Computed values

Mg1 Se8 Zn7 (space group #216), Sr$_{Mg}$, atomically ordered alloy
functional: r²SCAN with HSE06 band edges
only stable charge state q: 0.00 e

α-cristobalite SiO2(101) with 4.9 single silanols per nm², reaction Al-O-H* + GaMe3 → Al-O-GaMe2* + CH4 (next cycle's ligand exchange; following O-H* + AlMe3 → O-AlMe2* + CH4 and then O-AlMe2* + H2O → O-AlMe(OH)* + CH4 and then O-AlMe(OH)* + H2O → O-Al(OH)2* + CH4; the grafted Al is bonded to one O and one OH of the surface), 1.63 nm² cell
functional: r²SCAN+rVV10
remark: the reference surface relaxed to a lower form; the starting fragment isn't quite the equation's
saddle-point distance R(H···C) of the bond formed in the reaction: 1.41 Å
saddle-point distance R(Ga···O) of the bond formed in the reaction: 2.02 Å
TS bond length of the scissile O-H bond: 1.23 Å
TS bond length of the scissile Ga-C bond: 2.18 Å
lower limit of the transition-state imaginary vibrational frequency: 908 1/cm